According to G0W0@ωB97X-D3(BJ)//ωB97X-D3(BJ), gaseous Sc(NMe2)2(OH) (name: bis(dimethylamido)(hydroxo)scandium) (remark: not checked against measurements) has an ionization energy of occupied level 13, counted from the highest, degenerate levels grouped of 15.9 eV, an ionization energy of occupied level 14, counted from the highest, degenerate levels grouped of 19.5 eV, an ionization energy of occupied level 15, counted from the highest, degenerate levels grouped of 22.5 eV, an ionization energy of occupied level 16, counted from the highest, degenerate levels grouped of 26.7 eV, an ionization energy of occupied level 17, counted from the highest, degenerate levels grouped of 29.2 eV and an ionization energy of occupied level 18, counted from the highest, degenerate levels grouped of 37.9 eV.
At the HSE06 (partly with r2SCAN force constants) + T-matrix level, substitutional iridium on the silicon site (Ir_Si) in β-Si3N4 (q = +1) (remark: not checked against measurements; the defect's scattering is probably a little low; a charged defect's resonance can depend on the cell's size; this method makes the pure crystal's conductivity far too high) shows a lowest resonance frequency in phonon scattering from the phase shifts, including broad resonances of 2.4 THz.
According to HSE06 ΔSCF on r2SCAN+rVV10 geometries, an N atom (in C6H18N3Zr; bonded to 2 C and Zr; accepting an H bond from O; one of 3 alike) of the adsorbed product of the step O-H* + Zr(NMe2)4 → O-Zr(NMe2)3* + HNMe2 on hydroxylated hexagonal La2O3(0001) (10.0 OH/nm²) (adsorbed at an areal density of 0.83/nm²) (remark: its lab check passed, but had no case like this; one of several forms of this termination; the surface is metastable, as it has a lower form; the product may have lower forms; a little less sure, as it converged slowly) has a N 1s binding energy (referenced to the vacuum level of the adsorbate-free surface, calibrated to one measured line) of 400.97 eV.
According to BEEF-vdW on rev-vdW-DF2 geometries, an ordered monolayer of the phosphonic acid C11H25O4P (R-PO(OH)2 → RPO3H* + ½ H2, R = 11-hydroxyundecyl) on pristine Ag(111) (coverage 3.47 molecules nm⁻², 1 per surface cell) (remark: not checked against measurements) has an energy of reaction per attached molecule starting from the unfunctionalised substrate and the gas (negative if downhill) of -1.48 eV and a work function of the unfunctionalized surface of 4.68 eV.
At the HSE06 on r2SCAN geometries level, a Zn atom (bonded to 4 O; 3.82 Å from the defect) at an O vacancy (charge +2; the missing O was bonded to 1 In and 2 Ga; nearest metals Ga at 1.8 Å, In at 2.4 Å, Ga at 2.7 Å, Ga at 3.2 Å and In at 3.6 Å) in amorphous In-Ga-Zn oxide (In:Ga:Zn = 1:1:2) (remark: such values missed their lab check; a learned potential made the glass) shows a ⁶⁷Zn quadrupole coupling constant (C_Q) of 19.0 MHz.
At the LAK on r2SCAN geometries level, an H atom (of a hydroxyl; nearest O at 1.026 and 1.53 Å; its O has Zn at 1.98 Å (which has 4 O), Zn at 2.12 Å (5 O), In at 2.21 Å (6 O)) at interstitial H (charge +1; as a hydroxyl; nearest metals Zn at 2.5 Å, Zn at 2.5 Å, In at 2.7 Å, In at 2.7 Å and In at 2.8 Å) in amorphous oxide of In and Zn in the atomic ratio 5:1 (remark: such values missed their lab check, which had only other elements; a learned potential made the glass) shows a ²H QCC (C_Q) of 0.134 MHz and a quadrupolar asymmetry of 0.05.
At the HSE06 level, potassium in an interstitial position (K_i) in B20 RuSi (remark: the guest may have taken a host atom's site) shows a distance between K and its nearest neighbor Ru in the +1 charge state of 2.44 Å and a distance between K and its nearest neighbor Ru in the 0 charge state of 2.44 Å.
At the PBEsol on r2SCAN geometries level, Nb on Ti's site in amorphous Ru50Ti50 (mean over sites) (remark: not checked against measurements; a learned potential made the glass; only 1 site gave a value) shows a ΔE_sub, reference: bulk Nb, bulk Ti of 0.63 eV.
At the harmonic transition-state theory on RPBE//rev-vdW-DF2 level, CH3C(CH3)C(CH3)CH3* → CH3C(CH2)C(CH3)CH3* + H* on Al/Ru-terminated RuAl(110) (remark: the reactant is unbound in this method, so this means little) shows a log₁₀ of the forward rate constant kf (s⁻¹) at 200 °C of 8.8, a log₁₀ of the forward rate constant kf (s⁻¹) at 300 °C of 9.4 and a log₁₀ of the forward rate constant kf (s⁻¹) at 400 °C of 9.8.
At the r2SCAN ΔSCF on r2SCAN+rVV10 geometries level, a C atom (in a molecule with no bond to the surface; bonded to 3 H and C; one of 2 alike) of intact adsorbed Hf(MeCp)2Me(OMe) on α-cristobalite SiO2(101) with 4.9 Q³ silanols/nm² (adsorbed at an areal density of 0.61/nm²) (remark: not checked against measurements) shows a core-level C 1s binding-energy shift (relative to C bonded to 3 H and C in gaseous Hf(MeCp)2Me(OMe)) of -0.28 eV.
At the HSE06 ΔSCF on r2SCAN geometries level, an O atom (neighbours Ga at 1.85 Å (which has 4 O), In at 2.17 Å (6 O), Ga at 2.21 Å (5 O), In at 2.28 Å (6 O); 3.78 Å from the defect) at an O vacancy holding one H (charge +1; as H on metal; the missing O was bonded to 3 Ga; nearest metals Ga at 1.9 Å, Ga at 2.3 Å, Ga at 2.7 Å, Ga at 2.9 Å and Ga at 2.9 Å) in amorphous oxide of In and Ga in the atomic ratio 1:2 (remark: not checked against measurements; a learned potential made the glass; without the cell's charged background, about 0.2 eV higher per unit of positive charge) shows an O 1s core-level shift (CLS) from the mean O binding energy in the pristine film of -0.13 eV.
According to HISS, Ti on Ga's site in zinc-blende GaP (F-43m) (net spin 1 μB at charge 0 and 2 μB at charge -1) (remark: such values missed their lab check) has a full width at half maximum of the emission band at 0 K for electron capture at charge 0 of 0.14 eV and a full width at half maximum of the emission band at 0 K for hole capture at charge -1 of 0.15 eV.
According to binary-encounter-Bethe (BEB) theory on G0W0 levels//ωB97X-D3(BJ), gaseous CuO2 (name: copper dioxide) (remark: not checked against measurements; a ground state's spin is unsure) has a ⟨σ_ion v⟩ for Maxwellian electrons at kT_e = 2 eV of 7.1e-17 m³/s, a ⟨σ_ion v⟩ for Maxwellian electrons at kT_e = 3 eV of 7.4e-16 m³/s, a ⟨σ_ion v⟩ for Maxwellian electrons at kT_e = 5 eV of 5.8e-15 m³/s and a ⟨σ_ion v⟩ for Maxwellian electrons at kT_e = 10 eV of 3.4e-14 m³/s.
At the HSE06 level, carbon on oxygen's site with extra hydrogen near the interface of amorphous SiO2 on amorphous InGaZnO4, model 2 (distance from interface 1 into the amorphous InGaZnO4: 3.7 Å) (remark: one site in one model; includes a wider rearrangement of the stack; an unsure charge correction; the passivant doesn't stay bonded at the defect; its depth differs with its charge; not checked against measurements) shows an energy required to remove the H atom to a free atom, with the Fermi level at the VBM of amorphous InGaZnO4 of 4.68 eV, a H binding energy with EF at midgap of a-InGaZnO4 (free-atom reference, positive = bound) of 3.36 eV and an energy required to remove the H atom to a free atom, with the Fermi level at the CBM of amorphous InGaZnO4 of 2.05 eV.
At the PBEsol ΔSCF on r2SCAN geometries level, a vacancy–tin defect pair (V_Ga–Sn_In) in CuAu-I ordered In0.5Ga0.5As (In and Ga in alternate (001) planes (the real alloy is mostly random), charge -2, atom: Sn with 4 As at 2.59 to 2.65 Å, part of the defect) (remark: such values missed their lab check, which had only other elements; one k-point can split like atoms by about 0.3 eV) shows a Sn 3d core-level binding energy shift relative to substitutional Sn on the In site in charge state +1 of -0.71 eV.
According to optB88-vdW//rev-vdW-DF2, the reaction Pt(CH3)(Cp)* → Pt(CH3)* + (Cp)* on Pt(111) (remark: this method puts whole depositions too far uphill; an adsorbate's ring lies on the surface, and has nearly left its metal) has a reaction energy with each species adsorbed separately of -0.15 eV.
At the HISS + one-dimensional multiphonon theory with HSE06 coupling level, Li on Zn's site next to interstitial F in InGaZnO4 (P2/m) (with its cations ordered, net spin 1 μB at charge -1 and 0 μB at charge -2) (remark: the pair isn't bound at some charges; from an extrapolated curve; near or past the s-wave limit, so it only shows fast capture; depends on where the coupling is taken; such values missed their lab check badly, and real capture can be far faster) shows a hole capture cross section by direct multiphonon emission at 300 K for the defect in charge state -2 of 1.4e-13 cm².
According to RPBE//r2SCAN+rVV10, the reaction Co* + 2 Cl* + N2H4(g) → Co vacancy + CoCl2(N2H4)(g) at a top Co atom (originally bonded to 5 Cl) on CoCl2(10-14) facet (1.49 nm² slab cell) (remark: not checked against measurements) has an overall reaction energy, normalized per atom removed of -0.04 eV.
At the PBEsol level, monolayer PbSnSSe in the SnS structure (Sn, S above, Pb, Se below) (relaxed from a polar start) (remark: not checked against measurements) shows a unit-cell length along the armchair direction of 4.311 Å, an in-plane lattice constant along zigzag of 4.178 Å, a geometric thickness (between the outermost planes of atomic centers) of 2.79 Å, an armchair component of the polar cation displacement of 0.225 Å, an in-plane polarization P_2D of 182 pC/m and an out-of-plane electrostatic potential difference Δφ, vacuum above minus below of -0.529 V.
According to r2SCAN on HSE06 geometries, a lanthanum–fluorine defect pair (La_Zr–F_O) in ordered Hf0.5Zr0.5O2 (Pc) (polar orthorhombic phase, Hf and Zr in alternate (001) planes, charge -1, spin 1/2, on the O site with 1 Hf and 2 Zr at a mean 2.11 Å, about C1 symmetry, nucleus: Zr with 7 O at 2.07 to 2.22 Å, 3.3 Å from the atom with the most spin) (remark: hardly checked against measurements for such a metal; this charge is never the stable one; the orbital term is left out, and may be large; the isotropic part lacks core polarization; in a test radical the isotropic part was over 25% off the all-electron value) has an anisotropic component (A∥ − A_iso)/2 of the ⁹¹Zr hyperfine tensor of -3.56 MHz.
At the r2SCAN level, an extra Pt atom in amorphous W2C (relaxed from the largest voids, mean over sites) (remark: a learned potential made the glass) shows a QTAIM charge of Pt at the saddle point of the hop with the smallest migration barrier of -0.87 e, a volume of the Bader basin of Pt at the easiest hop's saddle of 17.8 Å³, a local magnetic moment of Pt at the transition state of the lowest-barrier jump of 0 Bohr magnetons and a first-neighbor distance of Pt at the saddle of the hop with the lowest activation energy of 2.22 Å.
At the rev-vdW-DF2//r2SCAN+rVV10 level, the ligand transfer F* + SiCl4 → Cl* + SiFCl3, which hands Cl to a top Al atom (originally bonded to 5 F) on α-AlF3(01-12) at its fivefold site (1.92 nm² cell) (remark: r2SCAN+rVV10 missed its lab check on barriers) shows an E(TS) − E(adsorbed state) of 0.36 eV, a transition state energy with respect to the separated reactants of -0.15 eV and an energy barrier of the back reaction from the adsorbed products of 0.16 eV.
According to DD-r2SCAN, substitutional gold on the tin site (Au_Sn) in rutile SnO2 (ground-state structure at each charge state q) (remark: not checked against measurements) has an Ω_rel at q = 0 of -0.4 Å³.
According to G0W0@ωB97X-D3(BJ)//ωB97X-D3(BJ), gaseous SnCl2(NMe2) (name: dichloro(dimethylamido)tin) (remark: not checked against measurements) has an ionization energy of occupied level 13, counted from the highest, degenerate levels grouped of 15.1 eV, an ionization energy of occupied level 14, counted from the highest, degenerate levels grouped of 15.4 eV, an ionization energy of occupied level 15, counted from the highest, degenerate levels grouped of 16.5 eV, an ionization energy of occupied level 16, counted from the highest, degenerate levels grouped of 16.6 eV, an ionization energy of occupied level 17, counted from the highest, degenerate levels grouped of 16.9 eV and an ionization energy of occupied level 18, counted from the highest, degenerate levels grouped of 17.5 eV.